Calculated properties

* In2AlP3 (I-4m2), (100) surface, 8.1 Å film: HSE06@PBE theoretical minimum direct band gap 2.313 eV
* tetragonal tungsten trioxide (P4/nmm), Nb substitutional on W (Nb_W), Nb doping level: 25%: DFT-PBEsol theoretical energy gap between occupied and unoccupied states 0.000 eV